We ran LDA on monoclinic BaBeGeO4 (Cm) and found that its enthalpy of formation is -2.77 eV/atom.